Calculated properties

Formula & Case & Method & Remark & Result \\
\hline
In6WO12(12-3-1) (R-3)/AgScO2(01-12) (R-3m) heterointerface & - & r²SCAN+rVV10 with HSE06 band edges & - & VBO (film − the substrate) -1.35 eV; CBO (film − the substrate) -1.15 eV \\
SiGe (Ge fraction 0.84375)/Si grown on Si(001) & - & HSE06+SOC & - & CBO (second layer − the first layer) -0.314 eV; VBO (first layer − the second layer) 0.884 eV; calculated bandgap of the first layer 0.552 eV; calculated bandgap of the second layer 1.123 eV \\
interface between NbGa3 and AlGaN2(000-1) & - & r2SCAN & - & γ_int 1.27 J m-2 \\
tellurium replacing silicon at the interface between NiSi(101) and Si(111) & 1.95 × 10¹⁴ atoms per square centimeter & HSE06 & an idealized interface; the same calculation in r2SCAN failed its lab check & energy difference ΔE for Si-site substitution in bulk-like Si, measured from the main interface site 2.49 eV; energy for Si-site substitution in the third atomic layer of Si with respect to the main interfacial site 1.56 eV; relative energy when substituting for Si in the first NiSi atomic layer (main interface site = 0) 0.00 eV; energy change on moving the impurity from the main interface site to the Si site in the bulk of NiSi 2.15 eV \\
Ti3Hf on amorphous Al2O3 & - & r2SCAN & a learned potential made the glass; this method failed a lab check: effective work function on HfO₂ & WF_eff 3.685 eV \\
La2Zr2O7(110) (Fd-3m) grown on NiSi2(110) (Fm-3m) & - & r²SCAN+rVV10 & an idealized interface; this method failed its lab check & inverse interface capacitance 1/C_i (ions frozen) 4.8 m²/F; frozen-ion interfacial contribution to the equivalent oxide thickness 1.6 Å \\
InGaAs (In fraction 0.3125)/AlGaAs (Al fraction 0.9375) grown on GaAs(001) & - & HSE06+SOC & - & CBO (second layer − the first layer) 0.437 eV; VBO (first layer − the second layer) 0.653 eV; calculated bandgap of the first layer 0.878 eV; calculated bandgap of the second layer 1.968 eV \\
Sr0.5Pb0.5Zr0.75Ti0.25O3/LaScO3 grown on LaScO3(001) & - & a dielectric-dependent hybrid+SOC & this method failed a lab check: barrier for electrons & CBO (second layer − the first layer) 2.014 eV \\